Compound	Case	Functional	Remark	Segregation energy from a substitutional site in bulk Si (negative if bound) (most stable site) [eV]
Cu substituting for Si at the Σ19 (331)[1-10] symmetric tilt grain boundary in diamond-cubic Si	charge 0, one solute atom per 0.97 nm²	DD-PBE0	not checked against measurements; its electronic state is unsure	-0.47